| formula | system | method | result |
|---|---|---|---|
| zincblende GaN containing substitutional Be (4.17 at.%, cation basis) and O (4.17 at.%, anion basis) | no applied stress, one SQS realization with cell contents Ga46Be2N46O2 | r2SCAN+rVV10 | mean qB(Ga) 1.66 e; mean qB(Be) 1.74 e; mean qB(N) -1.68 e; mean qB(O) -1.37 e |
| wurtzite GaN with Mg on 6.25% of the cation sites and compensating vacancies on 2.08% of the N sites | stress-free, one quasi-random Ga45Mg3N47 cell | r2SCAN+rVV10 | mean qB(Ga) 1.65 e; mean qB(Mg) 1.69 e; mean qB(N) -1.69 e |